Simulation summary

rock-salt LiBr (Fm-3m) | DFT-PBE | computed bandgap energy 5.03 eV [observed: band gap = 7.9 eV]
BiAlO$_{3}$ (R3m), pressurized to 5 GPa | PBEsol+D3(BJ) | computed bandgap energy 2.43 eV
W$_{2}$Mo$_{2}$S$_{3}$Te$_{5}$ (Pm) | PBE0@PBE (remark: doubtful: the step to a band edge, which was taken from another method's bands, may not hold here) | computed bandgap energy 1.44 eV
Ba$_{2}$LaNbS$_{6}$ (C2/m) | WC | computed bandgap energy 0.63 eV
SiGeO$_{4}$ (Cmmm) | HSEsol | computed bandgap energy 5.07 eV
Ge$_{2}$Sc$_{2}$Te$_{5}$ (P-3m1) | DFT (r2SCAN) | computed bandgap energy 0.80 eV
LiPC2O6 (R32) | DFT (LDA) | computed bandgap energy 2.67 eV
TiSiO$_{4}$ (F-43m) | GW (G₀W₀@LDA) | computed bandgap energy 7.26 eV
Al₂AuInP₄ (Pmm2, #25), using the InGaAl₂P₄ cell parameters | DFT-PBEsol | computed bandgap energy 0.00 eV
GeSi$_{3}$O$_{8}$ (C2), uniaxial strain ε = +0.8% along [010] | HSE06@PBE | computed bandgap energy 6.82 eV
As2S3, sheet, +1% uniaxial strain in its plane, at right angles to a shortest lattice vector | PBE+D4 | computed bandgap energy 1.92 eV
Bi$_{2}$Se$_{3}$, two-dimensional crystal, biaxial strain ε$_{∥}$ = +2% | hybrid DFT (HSE06) | computed bandgap energy 1.25 eV